DFT results

Crystal  Theory  Spacing [Å]
iridium (001) in contact with barium oxide (001)  r²SCAN+rVV10  2.21
rhodium (001) in contact with aluminum fluoride (11$\bar{2}$0)  r²SCAN+rVV10  1.93
Ir(001) on ZrO2(100) (polar orthorhombic hafnia structure)  r²SCAN+rVV10  1.51
Ir(001) on La2SiO5(−101) (X1 oxyorthosilicate structure)  r²SCAN+rVV10  1.63